Calculated properties

We ran DFT (PBEsol) on the point defect Au(Cd) in BaCdS2 [Pnma] (1/8 substitution) and found that its lattice constant a is 7.056 Å, its length of lattice vector b is 4.185 Å, its lattice constant c is 13.77 Å, its mean dopant-site bond length (CN = 5) is 2.708 Å and its relative change in mean atomic volume is -0.947 %.